Simulation summary

- O-terminated TiN(111) (1 ML of O on the sites of the next N layer, with H on one third of the O atoms), N atom (in C6H20N3Sn, which has no bond to the surface; bonded to H, 2 C and Sn; donating an H bond to O; one of 2 alike) of reacted Sn(NMe2)4 (split into C6H20N3Sn (with H2 from the slab, with no bond to the surface) and C2H7N (with H from the slab, with no bond to the surface)), coverage 1.08 × 10¹⁴ cm⁻²: r2SCAN on r2SCAN+rVV10 geometries (remark: an idealized termination; other products may be lower; the hole is probably overscreened in this small cell) Q_Bader of N (final state, incl. core-hole charge) -1.22 e, extra electrons in the adsorbate's Bader volumes with the core hole relative to the ground state (overestimate of charge transfer) 0.26
- bare Mo(110), Si atom (in C5H15N2Si; bonded to 2 N and C, and to 2 Mo of the surface) of reacted SiMe2(NMe2)2 (split into C5H15N2Si (on Mo) and CH3 (on Mo)), coverage 0.89 per nm²: RPBE ΔSCF on r2SCAN+rVV10 geometries (remark: its lab check passed, but had no case like this; other products may be lower) Si 2p3/2 binding energy (referenced to the Fermi level, calibrated to one measured line) 100.32 eV
- an O vacancy in amorphous In-Ga-Zn oxide (In:Ga:Zn = 4:2:3): hybrid DFT (HSE06) (remark: a learned potential made the glass; not checked against measurements) std. dev. over samples of the long-range hopping barrier from the deepest site, charge +2 0.19 eV
- electron-impact cracking of TiOI gas to TiI⁺ + O + 2e⁻: r2SCAN-D4//ωB97X-D3(BJ) (remark: not checked against measurements) thermodynamic threshold energy at 0 K 14.02 eV
- single Re atom on freestanding 1T-HfS2 monolayer with two S vacancies at nearest sites on opposite faces: rev-vdW-DF2 on r2SCAN+rVV10 geometries (remark: the same calculation in r2SCAN+rVV10 missed its lab check) energy relative to an adatom on the pristine sheet at its deepest site -1.33 eV, transition-state energy for passing through the sheet, relative to an adatom on the pristine sheet -0.33 eV
- SiC (4H polytype, (0001) surface, one H bound to each top Si), (dimethylamino)trimethylsilane adsorbed, lateral cell area: 0.98 nm²: transition-state theory on rev-vdW-DF2//r2SCAN+rVV10 (remark: not checked against measurements; on the hexagonally stacked one of this polytype's two terraces) log10 of the rate constant for non-dissociative desorption in s⁻¹ at 150 °C 12.8
- gas-phase abstraction reaction of Cl atoms with In(CH3)3 to give In(CH2)(CH3)2 and HCl: ωB97X-D3(BJ) entropy of reaction at 298 K and 1 bar 27.3 J/(mol K), change in zero-point energy on reaction -15.5 kJ mol⁻¹
- the reaction AlClF* → AlCl* + F* on Al/Ni-terminated NiAl(110): r2SCAN+rVV10//rev-vdW-DF2 (remark: this method puts whole depositions too far uphill) ΔE of reaction with adsorbates at infinite separation 0.88 eV